According to vdW-DF-cx, InAu$_6$Ba$_2$ (Fm$\bar{3}$m, #225) (remark: doubtful: it includes the strain energy of another functional's geometry) has a ΔH$_f$ of -0.52 eV atom⁻¹.